{"compound": "low-density a-InGaZnO4 model with ρ = 5.53 g·cm⁻³", "system": "Ga atom (bonded to 4 O; 3.47 Å from the defect) at an O vacancy (charge 0; the missing O was bonded to 4 In; nearest metals In at 2.0 Å, In at 2.1 Å, In at 2.5 Å, In at 2.5 Å and Ga at 3.5 Å)", "method": "HSE06 on r2SCAN geometries", "remark": "such values missed their lab check; a learned potential made the glass", "C_Q(⁷¹Ga) [MHz]": 13.4}
{"compound": "amorphous phase of In-Ga-Zn-O with 1:4:1 cation stoichiometry", "system": "Ga atom (bonded to 4 O; 3.23 Å from the defect) at interstitial H (charge -1; as H on metal; nearest metals Ga at 1.6 Å, Ga at 2.2 Å, Ga at 3.2 Å, Ga at 3.3 Å and In at 3.4 Å)", "method": "r²SCAN", "remark": "such values missed their lab check; a learned potential made the glass; usually not the lowest form at this charge; includes a lasting rearrangement of the glass", "C_Q(⁷¹Ga) [MHz]": 19.1, "quadrupole asymmetry parameter η": 0.72}